First-principles data

compound & system & method & remark & result \\
\hline
reaction Ru(chd)(CO)3* → Ru(cyclo[CH2CHCHCHCHCH])(CO)3* + H* on Ru(0001) precovered with 3.8 NH per nm² & 1.59 nm² cell, chd: 1,3-cyclohexadiene & rev-vdW-DF2 & this method missed its lab check on clean surfaces' barriers & barrier height from the adsorbed reactant to the transition state 0.66 eV; Ea,app (from the gas-phase reactant) -2.58 eV; transition-state destabilization relative to the clean surface, both energies referenced to the gas (positive = less stable) 0.61 eV \\
the reaction Co(cyclo[C(CHCH3)CHCHCHCH])(EtCp)* → Co(EtCp)* + cyclo[C(CHCH3)CHCHCHCH]* on Co(0001) & - & r²SCAN+rVV10//rev-vdW-DF2 & the same calculation in rev-vdW-DF2 missed its lab check; its magnetic state may differ from rev-vdW-DF2's & barrier height from the adsorbed reactant to the transition state 0.84 eV \\
cyclo[C(CH2CH3)CH2CH2CHCHCH]* → cyclo[C(CH2CH3)CH2CHCHCHCH]* + H* on Mo(110) & - & optB88-vdW//rev-vdW-DF2 & the same calculation in rev-vdW-DF2 missed its lab check & barrier height from the adsorbed reactant to the transition state 0.20 eV; Ea,app (from the gas-phase reactant) -2.31 eV \\
elementary step *Ti(NH)Cl3 → *Ti(HCl)NCl2 on the N/Ti-terminated (100) surface of TiN & - & r²SCAN+rVV10//rev-vdW-DF2 & the same calculation in rev-vdW-DF2 missed its lab check & barrier height from the adsorbed reactant to the transition state 2.70 eV \\
H atom transfer from adsorbed W(CH3)2 to the Si-terminated (112) surface of tetragonal WSi2, leaving W(CH2)(CH3)* & - & optB88-vdW//rev-vdW-DF2 & the same calculation in rev-vdW-DF2 missed its lab check; the barrier may be too low, as DFT didn't follow the whole path & barrier height from the adsorbed reactant to the transition state 0.65 eV \\
*SiH2I → *SiHI + *H on NiSi2(111) (Si-terminated) & - & rev-vdW-DF2 & this method missed its lab check & barrier height from the adsorbed reactant to the transition state 0.69 eV \\
the reaction CCHCHC* → CHCHC* + C* on Si-terminated C49-TiSi2(021) (axes a < c < b) & - & optB88-vdW//rev-vdW-DF2 & the same calculation in rev-vdW-DF2 missed its lab check & barrier height from the adsorbed reactant to the transition state 1.33 eV \\
HCN(a) → CH(a) + N(a) on CoSi(100)-Co/Si & - & rev-vdW-DF2 & this method missed its lab check & barrier height from the adsorbed reactant to the transition state 1.28 eV; Ea,app (from the gas-phase reactant) 0.02 eV \\
splitting of surface-bound N2H4 into 2 surface-bound NH2 fragments on the (111) face of rhodium already carrying 3.0 CH2CHCH2 per square nanometer & cell cross-section 1.01 nm^2 & r²SCAN+rVV10//rev-vdW-DF2 & the same calculation in rev-vdW-DF2 missed its lab check on clean surfaces' barriers; the slab's lower magnetic state isn't used & barrier height from the adsorbed reactant to the transition state 0.40 eV; Ea,rev (from separately adsorbed products) 1.99 eV; transition-state destabilization relative to the clean surface, both energies referenced to the gas (positive = less stable) 0.46 eV \\
splitting of CH3NH2* into CH3* and NH2* on the Al3Ti(110) surface with aluminum as the outermost layer & - & r²SCAN+rVV10//rev-vdW-DF2 & the same calculation in rev-vdW-DF2 missed its lab check; may include the slab's own magnetism & barrier height from the adsorbed reactant to the transition state 1.88 eV; Ea,app (from the gas-phase reactant) 0.73 eV \\
IrCl(CO)3 dissociation into IrCl(CO)2 and CO on the Si-terminated (011) surface of IrSi (lattice axes b < a < c) & - & optB88-vdW//rev-vdW-DF2 & the same calculation in rev-vdW-DF2 missed its lab check; it probably has a faster way to split & barrier height from the adsorbed reactant to the transition state 0.06 eV; Ea,app (from the gas-phase reactant) -2.82 eV \\
reaction AlH(N(CH3)2)2* → Al(N(CH3)2)2* + H* on Al-terminated γ-TiAl(110) & - & optB88-vdW//rev-vdW-DF2 & the same calculation in rev-vdW-DF2 missed its lab check & barrier height from the adsorbed reactant to the transition state 0.30 eV; Ea,app (from the gas-phase reactant) -2.56 eV \\
reaction MoH2Cp2* → MoH2(cyclo[CCHCHCHCH])(Cp)* + H* on Si-terminated hexagonal MoSi2(10-11) & - & r²SCAN+rVV10//rev-vdW-DF2 & the same calculation in rev-vdW-DF2 missed its lab check & barrier height from the adsorbed reactant to the transition state 0.79 eV; Ea,app (from the gas-phase reactant) -0.54 eV \\
the reaction AlHCl* → AlH* + Cl* on Al/Ni-terminated NiAl(110) & - & optB88-vdW//rev-vdW-DF2 & the same calculation in rev-vdW-DF2 missed its lab check; the saddle has no imaginary mode on a rigid slab & barrier height from the adsorbed reactant to the transition state 0.60 eV \\
decomposition of surface-bound SiH4 to surface-bound SiH3 and hydrogen adatom on W(110) & - & rev-vdW-DF2 & this method missed its lab check; it probably has a faster way to split & barrier height from the adsorbed reactant to the transition state 0.02 eV; Ea,app (from the gas-phase reactant) -2.67 eV \\
decomposition of surface-bound ZnF2 to surface-bound ZnF and fluorine adatom on Ir(111) & - & RPBE//rev-vdW-DF2 & - & barrier height from the adsorbed reactant to the transition state 0.11 eV; Ea,app (from the gas-phase reactant) -0.59 eV \\